DFT results

a 4-atom Ir cluster on α-cristobalite SiO2(101) with 4.9 NH2 per nm², unreacted with the surface by r2SCAN+rVV10 (remark: this method missed its lab check; may include a change of the surface itself; rests on an intact structure that is metastable against reacting with the surface; the surface is metastable, as it has a lower form) → energy of the heaped or upright form less the flat-lying form 0.07 eV
W native oxide, modeled as a-WO₃ with 4.1 OH/nm², reaction [C2H3O2]* + HfCl4 → Cl* + [C2H3O2]HfCl3 at a full inhibitor layer of acetic acid (bound by AcOH + OH* → C2H3O2* + H2O; 3.4 per nm²), 1.46 nm² periodic slab model by r2SCAN+rVV10 (remark: not checked against measurements; an unconfirmed saddle; one patch of a glass that a learned potential made) → apparent activation energy relative to the separated reactants 0.54 eV, ETS − EIS, with the adsorbed state as initial state (IS) 1.98 eV
clean TiN(100), reaction [C2H3O2]* + Mo(PhEt)2 → [C2H3O2]Mo(PhEt)* + PhEt (Mo(PhEt)2 = bis(ethylbenzene)molybdenum) at a full inhibitor layer of acetic acid (bound by AcOH → C2H3O2* + ½ H2; 5.6 per nm²), in-plane cell area 1.78 nm², pressure of the gas 10 Pa by transition-state theory on r2SCAN+rVV10 (remark: not checked against measurements; with estimated vibrations) → Arrhenius activation energy for desorption of the gaseous product at 250 °C 0.53 eV, log10 of the product desorption prefactor in s⁻¹ (250 °C) 16.2, log10 of the desorption rate constant of the gaseous product in s⁻¹ at 250 °C 11.0
isolated neutral Ti–Hf diatomic system, lowest-lying state found, measured from the free-atom dissociation limit by scalar-relativistic ωB97M-V (remark: not checked against measurements; lacks spin-orbit coupling, which matters here) → interatomic potential at 1.6 Å 5.861 eV, interatomic potential at 1.8 Å 1.124 eV, interatomic potential at 2 Å -0.203 eV
Cl substituting for Si at the coincidence interface of tetragonal MoSi2(110) with β-Si3N4(0001), solute substitution for Si at a distance of 0.6 Å from the interface plane, one solute per 0.53 nm², 3:1 surface-cell coincidence, 29.9° rotation, strain on Si₃N₄ 3.1% and 2.8% by DFT (r2SCAN) (remark: not checked against measurements; an idealized interface, with no sites tried inside the Si3N4) → bulk-to-segregation-site energy difference for the solute, substitutional in bulk MoSi₂ as reference (negative = exothermic segregation) -3.39 eV
adsorbate-free Al(111), N atom (bonded to 2 H, and to 2 Al of the surface) of intact adsorbed NH2, at a coverage of 0.91/nm² by RPBE ΔSCF on r2SCAN+rVV10 geometries (remark: its lab check passed, but had no case like this) → N 1s binding energy (referenced to the Fermi level, calibrated to one measured line) 398.71 eV
gas-phase reaction SnF3(OH) → SnF3 + OH by CCSD(T)//PBE0-D3(BJ) (remark: not checked against measurements) → bond dissociation enthalpy at 298 K 365.7 kJ mol⁻¹
polar orthorhombic (Pca21) HfO2 with Al on 12.5% of the cation sites, Ge on 6.25% of the cation sites and compensating vacancies on 3.12% of the O sites, stress-free, one quasi-random Hf26Al4Ge2O62 cell by DFT-PBEsol (remark: not checked against measurements; the polar phase is strongly distorted) → theoretical electronic band gap (counting any defect levels) 3.60 eV
unsupported 6-cation-layer slab model of the rutile (P42/mnm) SnO₂ (101) surface, bare surfaces by r2SCAN+rVV10 (remark: not checked against measurements) → surface stress f along the 4.75 Å cell axis (f > 0 for tension) 3.05 N/m, tension-positive surface stress at right angles to the cell's 4.75 Å side 3.31 N/m, absolute shear surface stress along the 4.75 Å lattice vector 0.00 N/m
amorphous In-Ga oxide (In:Ga = 1:1), Ga atom (bonded to 4 O; 3.00 Å from the defect) at an O vacancy holding two H (charge 0; as two H on metals; the missing O was bonded to 1 In and 2 Ga; nearest metals Ga at 1.8 Å, In at 2.1 Å, Ga at 2.9 Å, Ga at 3.0 Å and Ga at 3.3 Å) by DFT (r2SCAN) (remark: not checked against measurements; a learned potential made the glass; includes a lasting rearrangement of the glass; with the core hole its sign may differ) → initial-state Ga 1s core-level binding energy shift relative to the Ga average in the defect-free film -0.15 eV, initial-state ΔBE(Ga 1s) vs. the same atom without the defect -0.05 eV
a-InGaZnO₄ (cooling rate 270 K/ps), O atom (bonded to 2 Ga and 1 Zn; 2.41 Å from the defect) at interstitial H (charge +1; as a hydroxyl; nearest metals Ga at 2.6 Å, Zn at 2.7 Å, In at 2.7 Å, In at 3.0 Å and In at 3.0 Å) by HSE06 on r2SCAN geometries (remark: such values missed their lab check; a learned potential made the glass; includes a lasting rearrangement of the glass) → oxygen-17 quadrupolar coupling C_Q 5.18 MHz
a-Al₂O₃ slab with 7.2 surface OH per nm², reaction O-H* + MoCp2H2 → O-MoH2(C5H5)* + CpH (MoCp2H2 = bis(cyclopentadienyl)dihydridomolybdenum) at a full inhibitor layer of acetic acid (bound by AcOH + OH* → C2H3O2* + H2O; 5.4 per nm²), 1.11 nm² periodic slab model by optB88-vdW//r2SCAN+rVV10 (remark: not checked against measurements; one patch of a glass that a learned potential made; the reference layer relaxed to a lower form; the slab has a lower form) → apparent activation energy relative to the separated reactants 3.24 eV, ETS − EIS, with the adsorbed state as initial state (IS) 4.03 eV, transition-state energy difference between the inhibited and uninhibited surfaces (inhibited − uninhibited, each at its best site) 2.92 eV, ΔE, separated reactants → adsorbed products 1.83 eV, reaction energy from the separated reactants to the separated products 2.62 eV
gas-phase silyl group transfer between RhCl(PF₃)₂ and SiH₄ producing Rh(SiH₃)(PF₃)₂ and HCl by ωB97M-V//ωB97X-D3(BJ) (remark: not checked against measurements) → reaction enthalpy ΔHr (298 K) 39.5 kJ mol⁻¹, ΔG of reaction at 100 °C and 1 bar 37.2 kJ mol⁻¹, ΔG of reaction at 200 °C and 1 bar 36.1 kJ mol⁻¹, ΔG of reaction at 300 °C and 1 bar 34.9 kJ mol⁻¹, ΔG of reaction at 400 °C and 1 bar 33.5 kJ mol⁻¹
Si cluster model SiH₂(OH)-Si(SiH₃)₃ undergoing Si-Si oxidation by aqueous peroxyacetic acid, explicit solvation by 3 extra waters, 1 molar etchant, oxidation in more than one elementary step by ωB97M-V/C-PCM//B3LYP-D4 (remark: this method missed its lab check) → ΔG of the reactant complex vs. separated reactants (25 °C) 31.8 kJ mol⁻¹, ΔG(separated reactants → intermediate adduct) at 25 °C 76.7 kJ mol⁻¹, TS2 free energy at 25 °C referenced to infinitely separated reactants (Si-O bond making, Si-Si and O-O bond breaking) 88.3 kJ mol⁻¹, free energy of the product complex with respect to the isolated reactants at 25 °C -482.6 kJ mol⁻¹
gas-phase reaction H2O + Si(OCH3)(OSiH3)3 → CH3OH + Si(OH)(OSiH3)3, second reactant: a molecular model of a methoxy group; surface modeled: silica by r2SCAN-D4//ωB97X-D3(BJ) (remark: not checked against measurements) → reaction enthalpy ΔHr (298 K) 4.7 kJ mol⁻¹
noncrystalline TiO₂ having OH at an areal density of 4.1 per nm², plus the surface species produced by Ru(dmbd)(CO)₃ → Ru(dmbd)(CO)₂* + CO, H2 adsorbed, in-plane cell area 1.46 nm², pressure of the gas 10 Pa by transition-state theory on optB88-vdW//r2SCAN+rVV10 (remark: not checked against measurements; one patch of a glass that a learned potential made) → log10 of the equilibrium fractional coverage of the molecular (non-dissociated) precursor state at 250 °C, ignoring its reactions -6.9
wurtzite AlN with Zn on 8.33% of the cation sites and V on 4.17% of the cation sites, stress-free, one quasi-random Al42Zn4V2N48 cell, uniform polarization reversal through the layered hexagonal structure by HSE06 on r2SCAN+rVV10 geometries (remark: not checked against measurements) → switching barrier Eb 216.2 meV per formula unit
gas-phase reaction [SnMe2]2 → 2 SnMe2 by a collision-limit estimate on r2SCAN-D4//PBE0-D3(BJ) (remark: not checked against measurements) → maximum possible log10 k∞ at 200 °C, k∞ in s⁻¹ 4.1, maximum possible log10 k∞ at 300 °C, k∞ in s⁻¹ 6.5, maximum possible log10 k∞ at 400 °C, k∞ in s⁻¹ 8.2
amorphous In-Ga-Zn-O (In:Ga:Zn = 3:2:1), O atom (bonded to 3 In and 1 Ga; 2.46 Å from the defect) at interstitial H (charge -1; as a hydroxyl; nearest metals Zn at 2.3 Å, Ga at 2.5 Å, In at 2.7 Å, In at 2.7 Å and In at 2.7 Å) by DFT (r2SCAN) (remark: such values missed their lab check; a learned potential made the glass; it may ionize in a larger cell; metals trap two of the electrons, and in HSE06 such forms are almost never as stable as charge +1; includes a lasting rearrangement of the glass) → oxygen-17 quadrupolar coupling C_Q -3.04 MHz, quadrupolar asymmetry parameter ηQ 0.52
Cr(acac)3 in the solid state, molecular crystal, sp. gr. P21/c, Z(primitive) = 4 by r2SCAN+rVV10//rev-vdW-DF2 (remark: the same calculation in rev-vdW-DF2 missed its lab check on differences between like compounds; melting and decomposition are ignored) → log₁₀(P_sat/Pa) at 25 °C -5.9, log₁₀(P_sat/Pa) at 75 °C -2.3, log₁₀(P_sat/Pa) at 125 °C 0.5, log₁₀(P_sat/Pa) at 175 °C 2.6, temperature for a sublimation pressure of 1 Torr 437 K
TiN(111) bearing a full monolayer of O on the next N sites, one third of them capped with H, vs. amorphous SiO₂ at 4.1 OH/nm², initial uptake of HfCl4 after the inhibitor (dimethylamino)trimethylsilane (100 Pa; a layer with a one-molecule gap in each cell wherever it stays), 10 Pa precursor partial pressure by transition-state theory on rev-vdW-DF2//r2SCAN+rVV10 (no better than guessing on published processes) (remark: this method missed its lab check on sticking probabilities; first steps on ideal surfaces, not a film's selectivity; one patch of a glass that a learned potential made; the slab has a lower form; this approach missed its lab check on selectivity; uptake on SiO2 may be too high; uptake on oxidised TiN is rough) → log₁₀ of the uptake selectivity ratio, oxidized TiN over SiO₂, at 150 °C 3.1, log₁₀ of the uptake selectivity ratio, oxidized TiN over SiO₂, at 250 °C 3.4
indium zinc oxide (amorphous, 1 In per 3 Zn), O atom (neighbours Zn at 1.91 Å (which has 4 O), Zn at 1.92 Å (3 O), Zn at 2.12 Å (5 O), Zn at 2.15 Å (5 O); 3.43 Å from the defect) at an O vacancy (charge +1; the missing O was bonded to 1 In and 3 Zn; nearest metals Zn at 1.9 Å, Zn at 2.0 Å, Zn at 2.4 Å, In at 2.6 Å and Zn at 3.1 Å) by DFT (r2SCAN) (remark: not checked against measurements; a learned potential made the glass; it may ionize in a larger cell; this form is never the stable one in HSE06) → one-third of the trace of the ¹⁷O hyperfine tensor -20.2 MHz, principal ¹⁷O HFCC (smallest in magnitude) -14.2 MHz, principal value of A(¹⁷O) with the second-largest magnitude -14.4 MHz, principal value of A(¹⁷O) with the largest magnitude -32.1 MHz
M-phase (P21/c) ZrO₂ (010) film with 6 layers of metal ions and vacuum on both sides, per face and per 27 Å² cell: 2 O exchanged, each for 2 F by HSE06 on r2SCAN+rVV10 geometries (remark: not checked against measurements) → specific surface energy (mean of both faces, relative to the crystal and free HF and H2O at 0 K) -1.09 J m⁻², E_rel w.r.t. bulk monoclinic P21/c, HF(g) and H₂O(g) at 0 K -305.1 meV per cation, reaction energy ΔEr of the pristine film with HF, releasing H₂O, per O replaced by 2 F (negative if favourable) -1.999 eV, abs. face-to-face vacuum-level offset 0.00 eV, Δ(E_vac − E_VBM) relative to the bare film (bulk VBM, mean of the two faces) 1.04 eV
cubic Pt [Fm-3m], cleavage along a (111) plane decorated with H interstitials, hydrogen sheet concentration 3.72/nm², equivalent to 1 in every 4 primitive planar cells, neutral supercell, split at an interlayer distance of 2.27 Å by PBEsol on rescaled r2SCAN geometries → change in relaxed work of separation per H atom (bulk-to-surface segregation energy, negative if embrittling) -1.08 eV, relative shift of the relaxed separation work from the pure-crystal value -17.4 %
clean TiC(100), etch step NF3(g) → F (on 1 Ti) + NF2 (on 1 Ti) (NF3 breaking its N-F bond), in-plane supercell area: 1.21 nm2 by rev-vdW-DF2//r2SCAN+rVV10 (remark: not checked against measurements; a structure isn't fully relaxed; the path was followed in a higher electronic state) → forward activation barrier starting from the adsorbed reactant 0.14 eV, ETS relative to the separated reactants -0.17 eV, reverse activation barrier, Ea,rev 1.75 eV, largest cumulative energy rise between any state and a later one on the reaction pathway 0.14 eV
In_Sn in free-standing monolayer SnO by r2SCAN+rVV10 (remark: a lower bound, as the guest's own compounds aren't counted; not checked against measurements) → neutral defect formation energy under Sn-rich conditions, with μ_In referenced to solid In 0.69 eV, neutral defect formation energy under O-rich conditions, with μ_In referenced to solid In -1.94 eV
sigma-5 (210)[001] symmetric tilt grain boundary in fcc Cu with Ta impurity, one solute per 0.86 nm² of boundary area by RPBE (remark: only its sign in r2SCAN was checked against measurements) → Rice-Wang change in work of separation per solute atom, solute left in its as-cleaved position (negative if embrittling) 1.73 eV
In₂O₃:La (Ia-3, 6.25% of In sites, [La] = 1.9×10²¹ cm⁻³), periodic array of neutral dopants, site beside 6 O, at the undoped r2SCAN lattice, a competing form, moved to the site beside 6 O, site symmetry -3 by DFT (r2SCAN) (remark: not checked against measurements) → energy relative to the preferred form with site symmetry 2 0.03 eV, average La nearest-neighbor distance 2.374 Å, shift of La away from its nominal lattice site 0.00 Å
reaction 13/6 MoSi2(s) + Mo((CH3)3CN)2(N(CH3)2)2(g) → Si3N4(s) + 19/6 MoC(s) + 4/3 SiC(s) + 15/2 CH4(g) by optB88-vdW//rev-vdW-DF2 (remark: this method missed its lab check, putting depositions too far uphill) → reaction energy without zero-point or thermal corrections -10.77 eV, ΔrG at 200 °C, pi = 1 bar for every gas -14.96 eV, ΔrG at 300 °C, pi = 1 bar for every gas -15.68 eV, ΔrG at 400 °C, pi = 1 bar for every gas -16.39 eV
bare RuAl(110), surface Ru atom (bonded to 6 Al and 4 Ru, and to C and O of the adsorbate; 0.1 Å above the adsorbate-free surface's top heavy atom; one of 3 alike) beside intact adsorbed Mo(CO)6, coverage 1.00 per nm² by PBEsol ΔSCF on r2SCAN+rVV10 geometries (remark: its lab check passed, but had no case like this; at best metastable, as a reacted form is lower) → Ru 3d5/2 relative binding energy (substrate line set to zero) 0.27 eV
amorphous In-Ga-Zn-O (In:Ga:Zn = 4:1:1), O atom (bonded to 2 In and 2 Zn; 3.32 Å from the defect) at an O vacancy (charge +2; the missing O was bonded to 3 In and 1 Ga; nearest metals In at 2.2 Å, In at 2.4 Å, Ga at 2.6 Å, In at 2.8 Å and In at 3.8 Å) by HSE06 on r2SCAN geometries (remark: such values missed their lab check; a learned potential made the glass) → oxygen-17 quadrupolar coupling C_Q 1.72 MHz
trigonal Ni₂Al₃ [P-3m1], C at an interstitial site (Cᵢ) by PBEsol + defect scattering theory (remark: not checked against measurements) → average residual resistivity per at.% over crystal directions, dilute limit 28.0 μΩ cm per at.%